{"formula": "Ga2AlPTe3", "sg": "No. 8", "case": "lattice parameters set to Ga2AlPSe3 values", "xc": "DFT-PBEsol", "average DOS within approximately ±0.2 eV of the Fermi level [states/eV per atom]": 0.083}